DFT results

Compound & Symmetry & Theory & Result \\
\hline
LaInBi$_2$ & P4/mmm, #123 & r2SCAN+rVV10 & Bi 6s PDOS per atom integrated over occupied states 1.7; Bi 6s-band center vs. E$_F$ (occupied states) -11.00 eV; Bi 6p PDOS per atom integrated over occupied states 3.2; Bi 6p-band center vs. E$_F$ (occupied states) -2.72 eV \\
Y$_3$FeCo$_8$ & R-3m, #166 & r²SCAN & Y 4d PDOS per atom integrated over occupied states 2.3; Y 4d-band center vs. E$_F$ (occupied states) -2.48 eV; Fe 3d PDOS per atom integrated over occupied states 6.7; Fe 3d-band center vs. E$_F$ (occupied states) -2.76 eV; Co 3d PDOS per atom integrated over occupied states 7.8; Co 3d-band center vs. E$_F$ (occupied states) -2.55 eV \\
W$_3$Ni$_2$N & P4$_1$32, #213 & r²SCAN & W 5d PDOS per atom integrated over occupied states 4.8; W 5d-band center vs. E$_F$ (occupied states) -3.33 eV; Ni 3d PDOS per atom integrated over occupied states 8.8; Ni 3d-band center vs. E$_F$ (occupied states) -2.05 eV; N 2p PDOS per atom integrated over occupied states 4.0; N 2p-band center vs. E$_F$ (occupied states) -7.32 eV \\
Mg2Ag3Ga & P2/m & r²SCAN & Ag 4d PDOS per atom integrated over occupied states 9.8; Ag 4d-band center vs. E$_F$ (occupied states) -5.55 eV; Ga 4s PDOS per atom integrated over occupied states 1.5; Ga 4s-band center vs. E$_F$ (occupied states) -6.48 eV; Ga 4p PDOS per atom integrated over occupied states 2.9; Ga 4p-band center vs. E$_F$ (occupied states) -3.34 eV \\
Y$_2$Rh$_2$Sn & C2/c, #15 & r²SCAN & Y 4d PDOS per atom integrated over occupied states 1.9; Y 4d-band center vs. E$_F$ (occupied states) -2.37 eV; Rh 4d PDOS per atom integrated over occupied states 8.4; Rh 4d-band center vs. E$_F$ (occupied states) -2.47 eV; Sn 5s PDOS per atom integrated over occupied states 1.3; Sn 5s-band center vs. E$_F$ (occupied states) -8.18 eV \\
LaMg$_3$Rh$_4$ & P4/mmm, #123 & r²SCAN & La 5d PDOS per atom integrated over occupied states 2.6; La 5d-band center vs. E$_F$ (occupied states) -2.72 eV; La 4f PDOS per atom integrated over occupied states 0.3; La 4f-band center vs. E$_F$ (occupied states) -1.73 eV; Rh 4d PDOS per atom integrated over occupied states 8.7; Rh 4d-band center vs. E$_F$ (occupied states) -1.95 eV \\
Pt5CuSi & P4/mmm & r²SCAN & Pt 5d PDOS per atom integrated over occupied states 9.0; Pt 5d-band center vs. E$_F$ (occupied states) -3.31 eV; Cu 3d PDOS per atom integrated over occupied states 9.7; Cu 3d-band center vs. E$_F$ (occupied states) -2.22 eV; Si 3p PDOS per atom integrated over occupied states 2.7; Si 3p-band center vs. E$_F$ (occupied states) -5.25 eV \\
Sr$_2$PdCu$_4$Si$_3$ & P-4m2, #115 & r²SCAN & Pd 4d PDOS per atom integrated over occupied states 9.5; Pd 4d-band center vs. E$_F$ (occupied states) -2.90 eV; Cu 3d PDOS per atom integrated over occupied states 9.7; Cu 3d-band center vs. E$_F$ (occupied states) -3.30 eV; Si 3p PDOS per atom integrated over occupied states 3.5; Si 3p-band center vs. E$_F$ (occupied states) -2.73 eV \\
K$_3$B$_6$O$_{10}$Cl & R3m, #160 & r²SCAN & Cl 3p PDOS per atom integrated over occupied states 5.8; centroid of the occupied Cl 3p PDOS (E$_{VBM}$ = 0) -0.15 eV \\
V2NiGa & Immm & r²SCAN & Ga 4p PDOS per atom integrated over occupied states 2.7; Ga 4p-band center vs. E$_F$ (occupied states) -3.29 eV \\
SrYCu$_2$ & P4/mmm, #123 & r²SCAN & Y 4d PDOS per atom integrated over occupied states 2.5; Y 4d-band center vs. E$_F$ (occupied states) -1.93 eV; Cu 3d PDOS per atom integrated over occupied states 9.8; Cu 3d-band center vs. E$_F$ (occupied states) -3.02 eV \\
LiTlAgCl₅ & C2/c, monoclinic & r2SCAN+rVV10 & Tl 6s PDOS per atom integrated over occupied states 1.0; centroid of the occupied Tl 6s PDOS (E$_{VBM}$ = 0) -6.63 eV; Tl 6p PDOS per atom integrated over occupied states 1.3; Ag 4d PDOS per atom integrated over occupied states 9.9; centroid of the occupied Ag 4d PDOS (E$_{VBM}$ = 0) -1.58 eV; Cl 3p PDOS per atom integrated over occupied states 5.5 \\
Ca$_6$PdSi$_2$ & P-62m, #189 & r²SCAN & Pd 4d PDOS per atom integrated over occupied states 9.7; Pd 4d-band center vs. E$_F$ (occupied states) -2.92 eV; Si 3p PDOS per atom integrated over occupied states 4.3; Si 3p-band center vs. E$_F$ (occupied states) -1.25 eV \\
C$_{12}$H$_{14}$N$_2$O$_3$S$_3$ & P-1, #2 & r2SCAN+rVV10 & C 2p PDOS per atom integrated over occupied states 2.8; centroid of the occupied C 2p PDOS (E$_{VBM}$ = 0) -5.63 eV; H 1s PDOS per atom integrated over occupied states 0.7; centroid of the occupied H 1s PDOS (E$_{VBM}$ = 0) -5.76 eV; O 2p PDOS per atom integrated over occupied states 4.5; centroid of the occupied O 2p PDOS (E$_{VBM}$ = 0) -5.03 eV \\
ZrNb$_2$Co & P2$_1$/m, #11 & r²SCAN & Zr 4d PDOS per atom integrated over occupied states 3.1; Zr 4d-band center vs. E$_F$ (occupied states) -1.92 eV; Nb 4d PDOS per atom integrated over occupied states 4.3; Nb 4d-band center vs. E$_F$ (occupied states) -2.15 eV; Co 3d PDOS per atom integrated over occupied states 7.8; Co 3d-band center vs. E$_F$ (occupied states) -2.38 eV \\
Y$_5$NiRh$_4$ & P4/mmm, #123 & r²SCAN & Y 4d PDOS per atom integrated over occupied states 2.0; Y 4d-band center vs. E$_F$ (occupied states) -2.48 eV; Ni 3d PDOS per atom integrated over occupied states 8.9; Ni 3d-band center vs. E$_F$ (occupied states) -1.79 eV; Rh 4d PDOS per atom integrated over occupied states 8.4; Rh 4d-band center vs. E$_F$ (occupied states) -2.48 eV \\
Sr$_2$AcBiO$_6$ & P2$_1$/c, #14 & r²SCAN & Bi 6s PDOS per atom integrated over occupied states 1.0; centroid of the occupied Bi 6s PDOS (E$_{VBM}$ = 0) -8.02 eV; Bi 6p PDOS per atom integrated over occupied states 1.2; centroid of the occupied Bi 6p PDOS (E$_{VBM}$ = 0) -3.45 eV; Ac 6d PDOS per atom integrated over occupied states 1.2; centroid of the occupied Ac 6d PDOS (E$_{VBM}$ = 0) -2.02 eV \\
IrSnAs & P2$_1$/c, #14 & r²SCAN & As 4s PDOS per atom integrated over occupied states 1.7; As 4s-band center vs. E$_F$ (occupied states) -11.23 eV; As 4p PDOS per atom integrated over occupied states 3.4; As 4p-band center vs. E$_F$ (occupied states) -3.68 eV \\
C24H24O18Yb2 & P-1 & r2SCAN+rVV10 & Yb 5d PDOS per atom integrated over occupied states 1.2; centroid of the occupied Yb 5d PDOS (E$_{VBM}$ = 0) -4.17 eV; Yb 4f PDOS per atom integrated over occupied states 13; centroid of the occupied Yb 4f PDOS (E$_{VBM}$ = 0) -1.55 eV; H 1s PDOS per atom integrated over occupied states 0.5; centroid of the occupied H 1s PDOS (E$_{VBM}$ = 0) -5.97 eV \\
C$_{34}$H$_{22}$N$_4$O$_8$ & P-1, #2 & r2SCAN+rVV10 & N 2p PDOS per atom integrated over occupied states 3.5; centroid of the occupied N 2p PDOS (E$_{VBM}$ = 0) -4.89 eV \\
Ca$_8$InGa$_2$ & C2/m, #12 & r²SCAN & In 5s PDOS per atom integrated over occupied states 1.6; In 5s-band center vs. E$_F$ (occupied states) -5.37 eV; In 5p PDOS per atom integrated over occupied states 3.9; In 5p-band center vs. E$_F$ (occupied states) -1.25 eV; Ga 4s PDOS per atom integrated over occupied states 1.6; Ga 4s-band center vs. E$_F$ (occupied states) -5.89 eV \\
Sc$_{12}$Ni$_6$Bi & Im-3, #204 & r²SCAN & Sc 3d PDOS per atom integrated over occupied states 1.9; Sc 3d-band center vs. E$_F$ (occupied states) -1.48 eV; Ni 3d PDOS per atom integrated over occupied states 8.9; Ni 3d-band center vs. E$_F$ (occupied states) -2.21 eV; Bi 6s PDOS per atom integrated over occupied states 1.7; Bi 6s-band center vs. E$_F$ (occupied states) -11.69 eV \\
Hf$_3$NiSb$_7$ & Pnma, #62 & r²SCAN & Sb 5p PDOS per atom integrated over occupied states 3.4; Sb 5p-band center vs. E$_F$ (occupied states) -3.35 eV \\
BaAg$_3$In$_2$ & P6/mmm, #191 & r²SCAN & In 5p PDOS per atom integrated over occupied states 2.5; In 5p-band center vs. E$_F$ (occupied states) -2.83 eV \\